Simulation summary

[r2SCAN+rVV10] β-Si₃N₄(101̄0) with 4.5 NH₂ and 4.5 NH per nm², after F-for-NH₂ exchange at 0.8 per nm², surface unit cell of 1.32 nm²: change in the vacuum level from the unmodified surface, with potentials aligned deep in the slab = 0.21 eV
[rev-vdW-DF2//r2SCAN+rVV10] initially bare Ge(100), with buckled dimers (p(2×2)), after adsorbing 9.4 S per nm², 1.28 nm² cell (remark: a rebuilt layer, which a real surface needn't reach; r2SCAN+rVV10 missed its lab check on level shifts): change in the vacuum level from the unmodified surface, with potentials aligned deep in the slab = 1.31 eV
[rev-vdW-DF2//r2SCAN+rVV10] previously bare (111) facet of bixbyite-phase Y₂O₃ on which O atoms at an areal density of 0.5 nm⁻² have each been replaced with 2 Br, surface unit cell of 1.94 nm²: change in the vacuum level from the unmodified surface, with potentials aligned deep in the slab = 0.35 eV
[HSE06//r2SCAN+rVV10] H-adsorbed GaAs(110) (θ = 1.5 H/nm², initially adsorbate-free surface), surface unit cell of 1.35 nm² (remark: r2SCAN+rVV10 missed its lab check on level shifts): change in the vacuum level from the unmodified surface, with potentials aligned deep in the slab = -0.03 eV